{"compound": "InPS2", "space_group": "No. 187", "method": "PET-MAD-S 1.6 (machine-learned potential)", "ΔE_f [eV/atom]": 0.16}